Formula	Space group	System	Functional	Remark	Result	measured
MgSc₂B₆	-	film with its surfaces parallel to the (10-10) planes, ~14 Å thick ({11-20} of the parent hexagonal lattice), outermost Sc replaced by Zr	DFT-r2SCAN	-	DOS near EF (about ±0.2 eV) 0.251 states/eV per atom	-
LaCrOSe₂	C2/m	(010) surface plane, 5.8 Å thick film	r2SCAN+rVV10	doubtful: it includes the strain energy of another functional's geometry	surface formation energy 1.21 J m⁻²	-
CoTe2	C2/m	-	SevenNet-0 (machine-learned potential)	-	E_form -0.24 eV atom⁻¹	CoTe2 (Pnnm): formation enthalpy -19.5 kcal/mol, or -0.282 eV/atom (measured at 603-723 K, corrected to 298 K with estimated heat capacity change, emf cell)
AgSnBi	R-3m	neutral Sn vacancy (V_{Sn}), 24-atom supercell, elemental reference states	r2SCAN+SOC	doubtful: it includes the strain energy of another functional's geometry	formation enthalpy 0.95 eV	-
Y₂IrSi₂	-	film with its surfaces parallel to the (100) planes, thickness t ≈ 13 Å (ordered-cell indices)	DFT-PBEsol	-	lattice constant a 4.435 Å; b 6.448 Å; mean NN distance 2.638 Å; geometric thickness (center to center of the outermost atoms) 11.88 Å	-
Ru₂CoNi₃	P3m1	-	PET-OMat-S (machine-learned potential)	-	compression modulus 219 GPa	-
Pt₅Cu₄	I4/mmm	(110) surface plane, 11.4 Å thick film	EAM (force field)	-	surface formation energy 2.59 J m⁻²	-
ordered AuBr₀.₅I₀.₅	P4₂cm	2D sheet, 4 monolayers	HSE06+D3(BJ)	doubtful	IP 3.86 eV	-